First-principles data

Q: What does DFT-LDA give for Pt7Cu (Fm-3m) (at 2.5 GPa)?
A: The mean density of states in a window of roughly ±0.2 eV centred on EF is 1.194 states/eV per atom.